[ωB97M-V//ωB97X-D3(BJ)] gaseous WOF4, name: tetrafluorooxotungsten: change in the cation's energy on relaxing from the neutral's geometry = -1.26 eV, change in the anion's energy on relaxing from the neutral's geometry = -0.50 eV
[transition-state theory on r2SCAN+rVV10] lone Cu adatom on 3% biaxially compressed Ru(0001) (remark: not checked against measurements; only a scale, as the barrier is under 3 kT): rate per path of hopping in the easiest direction (250 °C) = 1.8e+11 s⁻¹, rate per path of hopping in the easiest direction (400 °C) = 3e+11 s⁻¹
[PBE0-D3(BJ)//ωB97X-D3(BJ)] gas-phase dissociative electron attachment e⁻ + ZnH(OSiMe3) → ZnH⁻ + OSiMe3 (remark: not checked against measurements): thermochemical threshold energy at 0 K = 3.62 eV
[r2SCAN + Landauer transport] asymmetric grain boundary in MnP-type RhSi with boundary planes (1 -2 0) and (-1 -4 2) and a misorientation angle of 67° (remark: this method missed its lab check on pure metals' clean boundaries): specific resistance = 4.78 fΩ m², mean electron reflection probability (incident from the (1 -2 0) grain) = 62.8 %, mean electron reflection probability (incident from the (-1 -4 2) grain) = 63.9 %, Landauer conductance per area = 0.1325 ×10¹⁵ S/m²
[rev-vdW-DF2] reaction AlH(CH3)Br* → AlHBr* + CH3* on Al-terminated γ-TiAl(110) (remark: this method puts whole depositions too far uphill): reaction energy (each species adsorbed separately) = 0.39 eV
[HSE06 on r2SCAN geometries] amorphous InGaZnO4 of low density (5.53 g/cm³), O atom (bonded to 2 Ga and 1 Zn; 3.16 Å from the defect) at an O vacancy holding two H (charge +2; as one H on metal and a hydroxyl; the missing O was bonded to 2 In and 2 Zn; nearest metals In at 1.9 Å, In at 2.1 Å, Zn at 2.4 Å, Zn at 3.1 Å and Ga at 3.6 Å) (remark: such values missed their lab check; a learned potential made the glass): quadrupole coupling C_Q of ¹⁷O = 5.16 MHz
[a collision-limit estimate on ωB97M-V//PBE0-D3(BJ)] gas-phase reaction LaF → La + F (remark: not checked against measurements; spin-contaminated; spin-orbit coupling is treated only roughly; a ground state's spin is unsure): log10 of an upper bound on the high-pressure rate constant in s⁻¹ (200 °C) = -57.3, log10 of an upper bound on the high-pressure rate constant in s⁻¹ (300 °C) = -44.7, log10 of an upper bound on the high-pressure rate constant in s⁻¹ (400 °C) = -35.7
[rev-vdW-DF2//r2SCAN+rVV10] amorphous Al2O3 with 7.2 OH per nm², reaction O-H* + MoF6 → O-MoF5* + HF at a full inhibitor layer of bis(dimethylamino)dimethylsilane (bound by SiMe2(NMe2)2 + H* → SiC4H12N* + C2H7N; 1.8 per nm²), 1.11 nm² cell (remark: not checked against measurements; one patch of a glass that a learned potential made; the slab has a lower form): reaction energy (from the separated reactants to the adsorbed products) = -1.62 eV, reaction energy (from the separated reactants to the separated products) = -0.95 eV
[harmonic transition-state theory on r2SCAN+rVV10//rev-vdW-DF2] the reaction BH3* → BH2* + H* on Mo(110) precovered with 8.0 O per nm², 1.12 nm² cell (remark: the same calculation in rev-vdW-DF2 missed its lab check on clean surfaces' barriers; the layer rearranges into a higher form than its reference, and a lower one may exist): log10 of the forward rate constant in s⁻¹ (200 °C) = 11.1, log10 of the forward rate constant in s⁻¹ (300 °C) = 11.5, log10 of the forward rate constant in s⁻¹ (400 °C) = 11.8
[rev-vdW-DF2] clean Cu(111), ordered monolayer of the thiol C12H10S (R-SH → RS* + ½ H2, R = biphenyl-4-yl), 4.55 molecules per nm², 2 per cell (remark: this kind of calculation missed its lab check; without the metal adatoms that real thiolates bind): monolayer thickness (from the uncoated surface's top atom to the molecules', not counting H) = 10.2 Å
[transition-state theory on PBEsol] one adsorbed Rh atom at an A-type step (square microfacet) of Rh(111) with an alternating Rh–Bi step edge (remark: the same calculation in r2SCAN+rVV10 missed its lab check on barriers; the adatom is metastable, as it's lower once it enters or rearranges the surface; the added element's arrangement is assumed): rate per path of hopping along the step's foot (25 °C) = 26 s⁻¹, rate per path of hopping along the step's foot (100 °C) = 4600 s⁻¹, rate per path of hopping along the step's foot (250 °C) = 1.7e+06 s⁻¹, rate per path of hopping along the step's foot (400 °C) = 4.3e+07 s⁻¹
[r2SCAN+rVV10] hexafluorobutadiene adsorbed on amorphous SiO2 with 4.1 Si-CH3 per nm², coverage 0.69 per nm², intact (remark: one small patch, and a learned potential made the glass; at best metastable, as a reacted form is lower in r2SCAN+rVV10): shortest nonbonded distance from adsorbate F to surface O = 2.72 Å, largest change in C-F bond length on adsorption = 0.012 Å
[harmonic transition-state theory on rev-vdW-DF2] the reaction CH4* → CH3* + H* on Al-terminated RuAl(100) precovered with 5.6 CH3 per nm², 1.07 nm² cell (remark: this method missed its lab check on clean surfaces' barriers; the layer rearranges into a higher form than its reference, and a lower one may exist): log10 of the backward rate constant in s⁻¹ (300 °C, per site at unit coverages) = 3.5
[scalar-relativistic CCSD(T)] free pair of neutral boron and phosphorus atoms, lowest electronic state found, relative to the separate atoms (remark: not checked against measurements): interaction energy (0.8 Å apart) = 53.90 eV, interaction energy (0.9 Å apart) = 35.05 eV, interaction energy (1 Å apart) = 21.60 eV, interaction energy (1.1 Å apart) = 12.06 eV, interaction energy (1.2 Å apart) = 5.641 eV, interaction energy (1.3 Å apart) = 1.554 eV
[scalar-relativistic ωB97M-V] free pair of neutral argon and mercury atoms, lowest electronic state found, relative to the separate atoms (remark: not checked against measurements): interaction energy (3.5 Å apart) = 0.007 eV
[ωB97M-V//ωB97X-D3(BJ)] the gas-phase dissociative ionization e⁻ + SnH3I → SnH3 + I⁺ + 2 e⁻ (remark: not checked against measurements): thermochemical threshold energy at 0 K = 13.01 eV
[PBEsol on r2SCAN+rVV10 geometries] a free-standing (101) film of 5 cation layers cut from tetragonal (P42/nmc) ZrO2, indexed on a 3.6 × 3.6 × 5.2 Å cell, with 4 H2O taken up on each face per 45 Å² cell (remark: not checked against measurements; sensitive to the arrangement of H): magnitude of the difference between its faces' vacuum levels = 0.00 eV
[DFT-r2SCAN] molecular O2 at an interstitial site in a-Ga-Zn-O (Ga:Zn atomic ratio 1:5), at a site beside a void where it rests at charge 0 as a triplet O2 molecule, with O bonded to no metal, and O bonded to Zn at 2.38 Å, Fermi level at the conduction band minimum, against O2 gas (remark: a learned potential made the glass; not checked against measurements, and a related check on crystals missed; without dispersion; one site in one model; includes a lasting rearrangement of the glass): formation energy (charge -2) = -1.23 eV
[r2SCAN+rVV10] unsupported (100) thin film of β-phase (C2/m) Ga2O3 with a thickness of 6 cation layers, indexed on a 12.2 × 3.0 × 5.8 Å cell, 2×1 cell, with 1 NH3 taken up on each face per 35 Å² cell (remark: not checked against measurements): surface stress along the cell's 6.08 Å edge (positive if tensile) = 2.07 N/m, surface stress perpendicular to the cell's 6.08 Å edge (positive if tensile) = 1.71 N/m, magnitude of the shear surface stress along the cell's 6.08 Å edge = 0.00 N/m
[ωB97X-D3(BJ)] gaseous Al(EtCp)Me2, name: (ethylcyclopentadienyl)dimethylaluminium: zero-point energy = 5.799 eV
[HISS] m-HfO2, Al_Hf, net spin 1 μB at charge 0 and 0 μB at charge -1 (remark: the same atoms are lower as another defect; the host also self-traps holes; such values missed their lab check): vertical photoionization energy (hole release from charge 0) = 3.02 eV
[HSE06 on r2SCAN+rVV10 geometries] polar orthorhombic (Pca21) HfO2 with La on 3.12% of the cation sites and F on 1.56% of the anion sites, stress-free, one quasi-random Hf31LaO63F cell, lowest unconstrained path found for polarization reversal in 32 formula units: calculated band gap (at the transition state) = 6.1 eV
[r2SCAN ΔSCF on r2SCAN+rVV10 geometries] clean AlN(10-10), C atom (bonded to 2 O and C, and to N of the surface) of intact adsorbed acetic acid, coverage 1.08 per nm² (remark: not checked against measurements; at best metastable, as a reacted form is lower): core-level C 1s binding-energy shift (relative to C bonded to 2 O and C in gaseous AcOH) = -2.62 eV, initial-state part of the C 1s shift (relative to C bonded to 2 O and C in gaseous AcOH) = -0.34 eV, final-state (screening) part of the C 1s shift (relative to C bonded to 2 O and C in gaseous AcOH) = -2.28 eV
[harmonic transition-state theory on rev-vdW-DF2] EtCp(ads) + O(ads) → cyclo[C(CHCH3)CHCHCHCH](ads) + OH(ads) on Ni(111) (remark: this method missed its lab check on barriers; the barrier may be too low, as DFT didn't follow the whole path): log10 of the forward rate constant in s⁻¹ (200 °C, per site at unit coverages) = 3.8, log10 of the forward rate constant in s⁻¹ (300 °C, per site at unit coverages) = 5.4, log10 of the forward rate constant in s⁻¹ (400 °C, per site at unit coverages) = 6.5, log10 of the backward rate constant in s⁻¹ (300 °C, per site at unit coverages) = 4.6
[r2SCAN+rVV10] clean W(110), Mo(CO)6 adsorbed on a full inhibitor layer of methanesulfonic acid (bound by MeSO3H → CH3SO3* + ½ H2; 6.1 per nm²), less one molecule per cell,, 1.48 nm² cell (remark: the reference layer relaxed to a lower form): shortest distance from the molecule's O to an inhibitor's H = 2.36 Å, height of the precursor's Mo above the undisturbed layer's top heavy atom = 3.3 Å, net Bader charge of the adsorbed molecule = -0.16 e
[HSE06 ΔSCF on r2SCAN+rVV10 geometries] Si(100)-(2×1), with one Cl on each dimer atom, surface Cl atom (bonded to Si; 1.1 Å below the adsorbate-free surface's top heavy atom) beside intact adsorbed 1,3-dimethylimidazol-2-ylidene, coverage 0.85 per nm² (remark: a bond of the surface opens): core-level Cl 2p3/2 binding energy (from the vacuum level of the adsorbate-free surface, calibrated to one measured line) = 202.81 eV
[rev-vdW-DF2] *HCOOH → *HCOO + *H over Ir(111) (remark: this method missed its lab check): activation barrier from the adsorbed reactant = 0.39 eV, energy of the transition state relative to the gas-phase reactant = -0.35 eV
[r2SCAN-D4/SMD//B3LYP-D4 with no outer waters] aqueous conversion of [CeO(H2O)6]²⁺ (pentagonal bipyramidal, singlet) to [CeO(H2O)7]²⁺ (dodecahedral, singlet), balanced by liquid water (remark: not checked against measurements): standard Gibbs energy change at 25 °C = -2.7 kJ/mol
[scalar-relativistic r2SCAN] an isolated pair of neutral F and Br atoms, lowest electronic state found, the interaction energy over the bare nuclei's repulsion (remark: not checked against measurements): screening function (1.6 Å apart) = -0.000797
[DFT-HSE06] cubic In2O3, Hf_In, C2-symmetric In site, charge +1: distance from Hf to O (the 2 nearest O) = 2.05 Å, stretching force constant between Hf and O (the 2 nearest O) = 7.2 eV/Å², distance from Hf to O (the 3rd to 4th nearest O) = 2.08 Å, stretching force constant between Hf and O (the 3rd to 4th nearest O) = 6.6 eV/Å², distance from Hf to O (the 5th to 6th nearest O) = 2.16 Å, stretching force constant between Hf and O (the 5th to 6th nearest O) = 3.3 eV/Å²
[ωB97M-V//ωB97X-D3(BJ)] gaseous Al(SH)2, name: bis(sulfanyl)aluminium: Al 3s share of the extra electron's orbital in the relaxed anion = 45 %, S 3p share of the extra electron's orbital in the relaxed anion = 25 %, Al 3p share of the extra electron's orbital in the relaxed anion = 24 %, share of the extra electron's orbital in the relaxed anion that lies outside the free atoms' occupied shells = 6 %, root-mean-square radius of the extra electron's orbital in the relaxed anion = 2.2 Å
[rev-vdW-DF2] reaction Ta(N(CH3)2)* + H* → Ta* + HN(CH3)2* on Si-terminated TaSi2(10-12) (remark: the saddle is only one stage's, and another may be higher; DFT didn't follow the whole path): Ta-C distance in the transition state (breaking bond) = 4.26 Å, N-H distance in the transition state (forming bond) = 1.02 Å, magnitude of the transition state's imaginary frequency (rigid slab) = 69 cm-1, net Bader charge on the adsorbate in the transition state = 0.60 e, zero-point correction to the forward barrier = 0.12 eV